When monoclinic SrMo2O4(AsO4)2 (#14) is calculated with r²SCAN, the E_f is -1.98 eV per atom.

We ran HSE on monoclinic AgTa2Te4 (#12) and found that its calculated VBM–CBM gap is 0.00 eV.

We ran r²SCAN on a (013)-oriented surface of orthorhombic Pd2Sn (#62) and found that its work function is 4.72 eV.

We ran r2SCAN+rVV10 on tetragonal ZnBe3Se4 (#121) and found that its atomic volume is 18.4 Å3/atom.

When a neutral Va_O center in cubic Nd2Zr2O7 (#227) is calculated with r²SCAN (remark: 4f moments left out), the vacancy-induced Δμ_tot is 0.00 Bohr magnetons.

We ran r²SCAN on a (0001)-oriented surface of rhombohedral Lu2Co3Al (#166) and found that its E_surf is 1.64 J/m2.

We ran r2SCAN, against HSE06's band edges on a Co_i center in cubic CdS (#216) and found that its min(ET − EV, EC − ET) for the deepest defect level is 0.53 eV.

We ran r²SCAN on tetragonal Cu2Au5In (#139) and found that its density is 15.37 g/cm^3, its energy relative to competing phases is 49 meV/atom, its atomization energy per atom is 3.47 eV per atom and its DOS at the Fermi level is 0.28 per eV per atom.

We ran r2SCAN+rVV10 on tetragonal Cs4TlBr6 (#128) and found that its density is 4.68 g/cm^3, its energy relative to competing phases is 45 meV/atom and its atomization energy per atom is 2.96 eV per atom.

When monoclinic Ba2O(SeO4) (#14) is calculated with G0W0@r2SCAN, the calculated QP gap at the G0W0 level is 4.41 eV.

We ran r2SCAN+rVV10, without spin-orbit coupling, over all directions on monoclinic SnSeS (#14) and found that its CBM effective mass is 0.30 m₀.

When a (100)-oriented surface of cubic Rb3Pt4Tl4 (#217) is calculated with RPBE, the E_surf is 0.24 J/m2.